DFT results

Formula; Symmetry; Method; Theoretical band gap [eV]
Ga2SiS; P-4m2; HSE06 with spin-orbit coupling; 1.0
CsI7; Cmcm; G0W0 with spin-orbit coupling; 1.9
SrVO3Cl; Pnma; HSE06; 3.6
Mg2CdZn2S5; I-4m2; HSE06; 3.4